Simulation summary

Within DFT (LDA), the titanium gallium boride TiGaB (P-6m2, no. 187) (-1% (0001) biaxial strain) is found to have a theoretical electronic band gap of 0.00 eV.

Experimentally, Fe3N (P6322) has a saturation moment per atom of 1.5 μB (ε). Within DFT-HSE06, Fe3N (P6322) is found to have a magnetic moment per atom of 2.42 μB/atom.